DFT results

CaS (100)/LaOF (100) junction, fit 3 by r²SCAN+rVV10 with HSE06 band edges → valence band offset E_v(CaS) − E_v(LaOF) 2.13 eV, conduction band offset E_c(CaS) − E_c(LaOF) -0.871 eV
Cu2MgSiS4 (010)/Li2CeN2 (0001) junction by r²SCAN+rVV10 with HSE06 band edges → valence band offset E_v(Cu2MgSiS4) − E_v(Li2CeN2) -0.249 eV, conduction band offset E_c(Cu2MgSiS4) − E_c(Li2CeN2) 0.180 eV
GeSb2Te4 (0001)/CaHBr (001) junction by r²SCAN+rVV10 with HSE06 band edges → valence band offset E_v(GeSb2Te4) − E_v(CaHBr) 2.70 eV, conduction band offset E_c(GeSb2Te4) − E_c(CaHBr) -2.23 eV
ZnTe (100)/CaS (100) junction by r²SCAN+rVV10 with HSE06 band edges → valence band offset E_v(ZnTe) − E_v(CaS) 1.56 eV, conduction band offset E_c(ZnTe) − E_c(CaS) 0.202 eV
Bi4Ge3O12 (100)/SiO2 (001) [I-42d] junction by r²SCAN+rVV10 with HSE06 band edges → valence band offset E_v(Bi4Ge3O12) − E_v(SiO2) 1.29 eV
GaP (100)/La4Ti3O12 (10-14) junction by r²SCAN+rVV10 with HSE06 band edges → valence band offset E_v(GaP) − E_v(La4Ti3O12) 2.38 eV, conduction band offset E_c(GaP) − E_c(La4Ti3O12) 0.0997 eV
P-3m1 Pr2O2S(01-11) on Pnma Sb2Se3(100) by r²SCAN+rVV10 with HSE06 band edges (remark: 4f levels left out) → valence band offset E_v(Pr2O2S) − E_v(Sb2Se3) -0.977 eV, conduction band offset E_c(Pr2O2S) − E_c(Sb2Se3) 1.56 eV
MgF2 (110)/Ag3AsS3 (11-20) junction by r²SCAN+rVV10 with HSE06 band edges → valence band offset E_v(MgF2) − E_v(Ag3AsS3) -5.64 eV, conduction band offset E_c(MgF2) − E_c(Ag3AsS3) 2.21 eV
C2/c BiO2(100) on Pbcn MgNb2O6(100) by r²SCAN+rVV10 with HSE06 band edges → valence band offset E_v(BiO2) − E_v(MgNb2O6) 0.804 eV, conduction band offset E_c(BiO2) − E_c(MgNb2O6) -2.07 eV
Mg3P2O8 (011)/ZnWO4 (110) junction by r²SCAN+rVV10 with HSE06 band edges → valence band offset E_v(Mg3P2O8) − E_v(ZnWO4) 0.0222 eV, conduction band offset E_c(Mg3P2O8) − E_c(ZnWO4) 2.92 eV
Pb2OClF (001)/TiO2 (110) [P42/mnm] junction by r²SCAN+rVV10 with HSE06 band edges → valence band offset E_v(Pb2OClF) − E_v(TiO2) 0.112 eV, conduction band offset E_c(Pb2OClF) − E_c(TiO2) 0.0742 eV
Sr2In2O5 (100)/InP (100) junction by r²SCAN+rVV10 with HSE06 band edges → valence band offset E_v(Sr2In2O5) − E_v(InP) -0.291 eV, conduction band offset E_c(Sr2In2O5) − E_c(InP) 0.625 eV
BiFeO3 (11-20)/GaAs (110) junction by r²SCAN+rVV10 with HSE06 band edges → valence band offset E_v(BiFeO3) − E_v(GaAs) -2.12 eV, conduction band offset E_c(BiFeO3) − E_c(GaAs) -0.0448 eV
KI (100)/RbSmS2 (0001) junction by r²SCAN+rVV10 with HSE06 band edges (remark: 4f levels left out) → valence band offset E_v(KI) − E_v(RbSmS2) -2.14 eV, conduction band offset E_c(KI) − E_c(RbSmS2) -0.517 eV
trigonal La2O3 (0001)/SrIn2P2 (0001) junction by r²SCAN+rVV10 with HSE06 band edges → valence band offset E_v(La2O3) − E_v(SrIn2P2) -3.72 eV, conduction band offset E_c(La2O3) − E_c(SrIn2P2) 0.555 eV
BaZrO3 (110)/ZnGa2O4 (110) junction, fit 2 by r²SCAN+rVV10 with HSE06 band edges → valence band offset E_v(BaZrO3) − E_v(ZnGa2O4) 0.186 eV, conduction band offset E_c(BaZrO3) − E_c(ZnGa2O4) 0.446 eV